Simulation summary

1. In-Ga-Zn oxide (amorphous, 3:1:1 metal atomic ratio), O atom (bonded to 1 In, 1 Ga and 1 Zn; 3.30 Å from the defect) at an O vacancy (charge 0; the missing O was bonded to 2 In and 2 Zn; nearest metals In at 1.8 Å, Zn at 2.0 Å, Zn at 2.1 Å, In at 2.4 Å and Zn at 3.2 Å): DFT (r2SCAN) (remark: such values missed their lab check; a learned potential made the glass) quadrupole coupling C_Q of ¹⁷O -3.34 MHz, field-gradient asymmetry η 0.80
2. a-InGaZnO4 (low density, 5.53 g/cc), O atom (bonded to 3 Ga; 2.76 Å from the defect) at an O vacancy holding one H (charge -1; as H on metal; the missing O was bonded to 1 In, 1 Ga and 2 Zn; nearest metals Zn at 1.9 Å, Ga at 1.9 Å, In at 2.3 Å, Zn at 2.4 Å and Ga at 3.5 Å): DFT (r2SCAN) (remark: such values missed their lab check; a learned potential made the glass; it may ionize in a larger cell; metals trap two of the electrons, and in HSE06 such forms are almost never as stable as charge +1) quadrupole coupling C_Q of ¹⁷O 5.42 MHz, field-gradient asymmetry η 0.42
3. amorphous Ga2O3, O atom (neighbours Ga at 1.87 Å (which has 4 O), Ga at 1.88 Å (5 O), Ga at 1.89 Å (4 O); 2.4 Å from the defect) at an O vacancy (charge 0; the missing O was bonded to 4 Ga; nearest metals Ga at 1.5 Å, Ga at 1.8 Å, Ga at 2.3 Å, Ga at 2.3 Å and Ga at 3.4 Å): DFT (r2SCAN) (remark: such values missed their lab check; a learned potential made the glass) quadrupole coupling C_Q of ¹⁷O 7.29 MHz, field-gradient asymmetry η 0.14
4. amorphous In-Ga-Zn oxide (In:Ga:Zn = 4:1:1), O atom (bonded to 2 In and 1 Ga at 1.83 to 2.09 Å), defect-free, quenched sample 3: DFT (r2SCAN) (remark: such values missed their lab check; a learned potential made the glass) quadrupole coupling C_Q of ¹⁷O 5.19 MHz, field-gradient asymmetry η 0.46
5. amorphous indium-gallium oxide (1:1 In:Ga), O atom (bonded to 2 In and 2 Ga; 2.72 Å from the defect) at an O vacancy holding two H (charge 0; as two H on metals; the missing O was bonded to 1 In and 2 Ga; nearest metals Ga at 1.9 Å, Ga at 2.0 Å, In at 2.2 Å, In at 3.2 Å and Ga at 3.2 Å): DFT (r2SCAN) (remark: such values missed their lab check; a learned potential made the glass) quadrupole coupling C_Q of ¹⁷O -1.71 MHz, field-gradient asymmetry η 0.72
6. In-Ga-Zn oxide (amorphous, 1:1:2 metal atomic ratio), O atom (bonded to 3 In and 1 Ga at 1.88 to 2.36 Å), pristine, quenched model 2: r2SCAN with semicore states (remark: such values missed their lab check; a learned potential made the glass) quadrupole coupling C_Q of ¹⁷O 1.63 MHz
7. In-Ga-Zn oxide (amorphous, 1:1:4 metal atomic ratio), O atom (bonded to 4 Zn; 2.67 Å from the defect) at an O vacancy (charge +2; the missing O was bonded to 1 Ga and 3 Zn; nearest metals Zn at 1.8 Å, Zn at 2.3 Å, Zn at 2.3 Å, Ga at 2.3 Å and Ga at 3.2 Å): LAK on r2SCAN geometries (remark: such values missed their lab check; a learned potential made the glass; includes a lasting rearrangement of the glass) quadrupole coupling C_Q of ¹⁷O -2.58 MHz
8. amorphous gallium-zinc oxide (2:1 Ga:Zn), O atom (bonded to 2 Ga and 1 Zn at 1.83 to 1.99 Å) (the lower in coupling of 2 such), pristine, quenched model 1: DFT (r2SCAN) (remark: such values missed their lab check; a learned potential made the glass; the sign means little, as η is near 1) quadrupole coupling C_Q of ¹⁷O -4.84 MHz, field-gradient asymmetry η 0.95
9. In-Ga-Zn oxide (amorphous, 1:3:6 metal atomic ratio), O atom (bonded to 1 In, 1 Ga and 1 Zn; 3.11 Å from the defect) at an O vacancy holding one H (charge -1; as H on metal; the missing O was bonded to 1 In and 2 Zn; nearest metals Zn at 1.8 Å, In at 2.1 Å, Zn at 2.8 Å, Zn at 2.8 Å and Zn at 3.0 Å): HSE06 on r2SCAN geometries (remark: such values missed their lab check; a learned potential made the glass; it may ionize in a larger cell; metals trap two of the electrons, and in HSE06 such forms are almost never as stable as charge +1) quadrupole coupling C_Q of ¹⁷O 5.46 MHz
10. In-Ga-Zn oxide (amorphous, 5:1:3 metal atomic ratio), O atom (bonded to 2 In and 1 Ga; 2.66 Å from the defect) at an O vacancy holding one H (charge +1; as H on metal; the missing O was bonded to 3 In and 1 Ga; nearest metals Ga at 1.8 Å, In at 2.2 Å, In at 2.3 Å, In at 2.3 Å and In at 3.4 Å): HSE06 on r2SCAN geometries (remark: such values missed their lab check; a learned potential made the glass) quadrupole coupling C_Q of ¹⁷O 3.82 MHz
11. amorphous indium-gallium oxide (2:1 In:Ga), O atom (bonded to 1 In and 2 Ga; 2.81 Å from the defect) at an O vacancy holding two H (charge +2; as one H on metal and a hydroxyl; the missing O was bonded to 3 In and 1 Ga; nearest metals In at 2.1 Å, Ga at 2.1 Å, In at 2.4 Å, In at 2.6 Å and In at 3.3 Å): HSE06 on r2SCAN geometries (remark: such values missed their lab check; a learned potential made the glass) quadrupole coupling C_Q of ¹⁷O 6.28 MHz
12. amorphous In-Ga-Zn oxide (In:Ga:Zn = 2:1:2), O atom (bonded to 1 Ga and 3 Zn at 1.85 to 2.08 Å), defect-free, quenched sample 3: r2SCAN with semicore states (remark: such values missed their lab check; a learned potential made the glass) quadrupole coupling C_Q of ¹⁷O -2.83 MHz
13. amorphous indium-zinc oxide (1:1 In:Zn), O atom (bonded to 3 In and 1 Zn; 2.08 Å from the defect) at interstitial H (charge -1; as a hydroxyl; nearest metals Zn at 2.7 Å, In at 2.7 Å, In at 2.8 Å, Zn at 2.8 Å and In at 3.0 Å): LAK on r2SCAN geometries (remark: such values missed their lab check; a learned potential made the glass; it may ionize in a larger cell; metals trap two of the electrons, and in HSE06 such forms are almost never as stable as charge +1; includes a lasting rearrangement of the glass) quadrupole coupling C_Q of ¹⁷O 1.72 MHz
14. In-Ga-Zn oxide (amorphous, 2:3:1 metal atomic ratio), O atom (bonded to 3 Ga and 1 Zn; 3.47 Å from the defect) at an O vacancy (charge +2; the missing O was bonded to 1 In and 2 Ga; nearest metals In at 2.1 Å, Ga at 2.3 Å, Ga at 2.5 Å, Ga at 2.6 Å and Ga at 3.5 Å): HSE06 on r2SCAN geometries (remark: such values missed their lab check; a learned potential made the glass; the sign means little, as η is near 1) quadrupole coupling C_Q of ¹⁷O -2.34 MHz
15. amorphous In-Ga-Zn oxide (In:Ga:Zn = 1:3:2), O atom (bonded to 2 Ga and 1 Zn at 1.86 to 1.99 Å), defect-free, quenched sample 3: HSE06 on r2SCAN geometries (remark: such values missed their lab check; a learned potential made the glass) quadrupole coupling C_Q of ¹⁷O 4.56 MHz
16. amorphous Ga-Zn oxide (Ga:Zn = 1:1), O atom (bonded to 2 Ga and 1 Zn; 3.69 Å from the defect) at an O vacancy holding two H (charge +2; as one H on metal and a hydroxyl; the missing O was bonded to 2 Ga and 2 Zn; nearest metals Ga at 1.8 Å, Zn at 2.6 Å, Zn at 2.9 Å, Ga at 3.0 Å and Zn at 3.1 Å): DFT (r2SCAN) (remark: such values missed their lab check; a learned potential made the glass) quadrupole coupling C_Q of ¹⁷O 6.61 MHz, field-gradient asymmetry η 0.36